Simulation summary

* NiRhP [P4/nmm]: r2SCAN meta-GGA mean phonon frequency (Ni) 224 cm-1, mean phonon frequency (Rh) 152 cm-1, mean phonon frequency (P) 322 cm-1
* O8Te3Ti [Ia-3]: r2SCAN meta-GGA mean phonon frequency (Ti) 297 cm-1, mean phonon frequency (Te) 177 cm-1, mean phonon frequency (O) 418 cm-1